DFT results

With DFT (r2SCAN), we obtain for K2OsO4 (P-62m) a largest atomic moment of 0.73 μB and a magnetisation of 0.21 T.
Calculations on tetragonal AgLuS₂ (I4₁md) with hybrid DFT (HSE06) yield a computed least direct gap of 3.21 eV.